{"compound": "orthorhombic ordered Mo0.5W0.5Te2", "space_group": "Pmn21, orthorhombic", "method": "r²SCAN+SOC", "remark": "doubtful: it includes the strain energy of another functional's geometry", "energy of mixing from MoTe2 and WTe2 in the P21/m structure [meV/atom]": -0.527}